DFT results

Formula	Case	Theory	Remark	Result
hydroxylated monoclinic HfO2(-111), with 2.3 terminal OH and 2.3 bridging OH per nm²	N atom (in C3H8HfN; bonded to 2 C and Hf) of the adsorbed product of the step O-H* + (O)2Hf(NEtMe)2* → (O)3Hf(NEtMe)* + HNEtMe (earlier: Hf(NEtMe)4 binds at O-H and loses NEtMe as HNEtMe, then the grafted group loses NEtMe as HNEtMe to another O-H), coverage 0.76 per nm²	HSE06 ΔSCF on r2SCAN+rVV10 geometries	not checked against measurements; the product may have lower forms	change in N 1s binding energy from its value for N bonded to 2 C and one Hf in tetrakis(ethylmethylamido)hafnium(IV) vapour 0.08 eV
amorphous SiO2 bearing 4.1 OH groups per square nanometer	N atom (in a molecule with no bond to the surface; bonded to C and N; accepting an H bond from O) of intact adsorbed 1,2,4-triazole, coverage 0.69 per nm²	PBEsol ΔSCF on r2SCAN+rVV10 geometries	not checked against measurements; one small patch, and a learned potential made the glass; the surface is metastable, as it has a lower form	core-level N 1s binding-energy shift (relative to N bonded to C and N in gaseous triazole) 0.16 eV
pristine (001) facet of C54-type TiSi2	N atom (bonded to 2 H and N, and to Ti of the surface) of intact adsorbed N2H4, coverage 0.64 per nm²	PBEsol ΔSCF on r2SCAN+rVV10 geometries	not checked against measurements; the thin slab distorts; the surface is metastable, as it has a lower form	N 1s XPS chemical shift vs. N bonded to 2 H and N in N2H4 vapor with the adsorbate-free substrate's work function added -1.09 eV
β-silicon nitride	Bi-on-Si substitution, charge +1, atom: N with 2 Si at 1.72 Å and 1 Bi at 2.02 Å, 2.0 Å from the defect	PBEsol ΔSCF on r2SCAN geometries	such values missed their lab check; less sure, as charge may have moved towards the hole	N 1s binding energy shift with respect to the corresponding site in the pristine bulk 0.54 eV; N 1s XPS chemical shift vs. the mean of all nitrogen sites in the defect-free crystal 0.64 eV